Calculations on W$_3$Ti$_2$TaC$_3$ (P3m1) with PBEsol yield an atomic volume of 12.5 Å^3/atom.
With HSE06+D3(BJ), we obtain for Ca2CdI5Br (Cm) an atomic volume of 35.9 Å^3/atom.
With PBEsol, we obtain for Cs$_2$B$_2$ZrO$_6$ (R$\bar{3}$m) (remark: doubtful: it relaxed to a cell whose proportions differ from the given one's by over 8%) an atomic volume of 15.5 Å^3/atom.
With LDA, we obtain for ordered In$_{0.75}$Al$_{0.25}$As$_{0.5}$Sb$_{0.5}$ (P3m1) an atomic volume of 29.2 Å^3/atom.
Calculations on Zr4RuCu (Cmmm) with AM05 yield an atomic volume of 18.6 Å^3/atom.
With PET-OMat-S (machine-learned potential), we obtain for NbW$_3$C$_4$ (P$\bar{6}$m2) an atomic volume of 10.8 Å^3/atom.
Calculations on AlAgSiS$_4$ (I$\bar{4}$) with r²SCAN yield an atomic volume of 22.1 Å^3/atom.
With r2SCAN+D3(BJ)-ATM, we obtain for Zr2WN (P63/mmc) an atomic volume of 15.9 Å^3/atom.
Calculations on Cu$_2$SbTe (P$\bar{6}$m2) with HSE06 yield an atomic volume of 20.1 Å^3/atom.
Calculations on InSc$_2$O (R$\bar{3}$m) with r²SCAN yield an atomic volume of 16.8 Å^3/atom.
With HSE12s, we obtain for Sc8Zr2ZnHg (I4/mmm) (-1% uniaxial strain along [110]) an atomic volume of 23.5 Å^3/atom.
With r2SCAN+SOC, we obtain for Ta$_2$ZrVGe$_2$ (I4mm) an atomic volume of 17.5 Å^3/atom.